Crystal, Space group, Method, Remark, Energy of mixing from CdS and CdSe in the Fm-3m structure [meV/atom]
Cd2SeS, P4/mmm, revPBE, doubtful: it includes the strain energy of another functional's geometry, 14.88